Computed values

Hf$_2$SnGeO$_8$ (I-4m2); r2SCAN meta-GGA; calculated band gap: 3.8 eV
Sc$_2$MnCuCd$_4$ (Amm2); r2SCAN meta-GGA; density of states within about 0.2 eV of the Fermi level: 0.543 states/eV per atom; spin polarisation near the Fermi level: -11.97 %; largest spin moment on one atom: 3.797 μB